AlN (aluminum nitride), defect pair of a S-on-N substitution and a Sc-on-Al substitution, charge 0, spin 1/2, about Cs symmetry, nucleus: Al with 3 N at 1.85 to 1.87 Å and 1 S at 2.19 Å, 3.8 Å from the atom with the most spin by r2SCAN on HSE06 geometries (remark: the isotropic part lacks core polarization) -> isotropic hyperfine parameter a for ²⁷Al 62.4 MHz, ²⁷Al dipolar hyperfine coupling b (A$_∥$ = a$_{iso}$ + 2b) 3.65 MHz
α-aluminum oxide, defect pair of a F-on-O substitution and a Zn-on-Al substitution, charge -1, spin 1/2, about C1 symmetry, nucleus: Al with 5 O at 1.81 to 2.02 Å and 1 F at 2.10 Å, 2.84 Å from the atom with the most spin by PBEsol on HSE06 geometries (remark: this charge is never the stable one; the isotropic part lacks core polarization) -> isotropic hyperfine parameter a for ²⁷Al 66.8 MHz, ²⁷Al dipolar hyperfine coupling b (A$_∥$ = a$_{iso}$ + 2b) 3.43 MHz